Simulation summary

hexagonal lutetium iodide (space group P6_3/m) by HSE06+D3 -> calculated lowest direct bandgap 3.352 eV, hole effective mass mh* harmonically averaged over directions 0.466 m_e; vs observed: LuI3 (R-3): band gap 4.2 eV